{"compound": "LaSeCl", "space_group": "Pnma", "method": "r2SCAN+rVV10 and r2SCAN", "mean longitudinal polar phonon [meV]": 26}
{"compound": "In2S3", "space_group": "I41/amd", "method": "DFT-r2SCAN", "mean longitudinal polar phonon [meV]": 36}
{"compound": "Sr₂ScAsO₆", "space_group": "Fm3̄m, cubic", "method": "DFT-r2SCAN", "mean longitudinal polar phonon [meV]": 73}
{"compound": "sulvanite Cu₃VS₄", "method": "DFT-r2SCAN", "mean longitudinal polar phonon [meV]": 47}
{"compound": "Cu₂MoSe₄", "space_group": "I4̄2m, tetragonal", "method": "r2SCAN+rVV10 and r2SCAN", "mean longitudinal polar phonon [meV]": 28}
{"compound": "Ag₂CdSiTeS₃", "space_group": "Cm, monoclinic", "method": "DFT-r2SCAN", "mean longitudinal polar phonon [meV]": 28}
{"compound": "Cs₃BAs₂", "space_group": "C2/c, monoclinic", "method": "r2SCAN+rVV10 and r2SCAN", "mean longitudinal polar phonon [meV]": 14}
{"compound": "Sc₂Se₂S", "space_group": "C2/m, monoclinic", "method": "DFT-r2SCAN", "mean longitudinal polar phonon [meV]": 39}